Computed values

According to r²SCAN, Li₂PbPuSe₄ in No. 10 has an effective hole mass along a direction tilted 14° from the normal to the a–b plane of 0.56 mₑ, an effective mass of holes in the b direction of 0.90 mₑ and a hole effective mass mh* at 14° from [100] of 3.2 mₑ.
At the r²SCAN level, Sc₂Zn₂Ge₃ in No. 12 shows a bulk resistivity times mean free path along the axis where the product is largest of 44.0 ×10⁻¹⁶ Ω m².
At the HSE level, Ag₂BeGeO₄ in No. 82 shows a calculated direct gap Eg^dir of 2.52 eV and a calculated SOC-corrected band gap of 2.16 eV.
According to r²SCAN+rVV10, In₄SiS₄ in No. 9 has an average electron effective mass of 0.87 mₑ.